Computed values

Task: estimate the PBEsol result for NaKNb2O6 (R3).
Answer: computed lowest direct band-gap energy E_dir 2.235 eV